Calculated properties

Formula & Symmetry & System & Method & Remark & Result \\
\hline
sapphire (alumina) & - & O$_{\mathrm{i}}$–O$_{\mathrm{i}}$ center, charge -1, spin 1/2, about C1 symmetry, nucleus: Al with 7 O at 1.89 to 2.17 Å, 1.91 Å from the atom with the most spin & r2SCAN on HSE06 geometries & this charge is never the stable one & ²⁷Al nuclear quadrupole coupling constant (NQCC) 3.52 MHz; net spin within the atom's Voronoi cell -0.006 electrons \\
wurtzite AlN & P63mc & Al on N's site, charge -1, spin 1/2, about Cs symmetry, nucleus: Al with 4 Al at 2.25 to 2.27 Å, part of the defect and with the most spin & HSE & - & ²⁷Al nuclear quadrupole coupling constant (NQCC) 24.3 MHz; asymmetry parameter η 0.15; net spin within the atom's Voronoi cell 0.382 electrons; PAW-sphere s spin population of the atom 0.004 electrons; p-projected spin magnetization within the atom's PAW sphere 0.164 electrons; d-projected spin magnetization within the atom's PAW sphere 0.007 electrons \\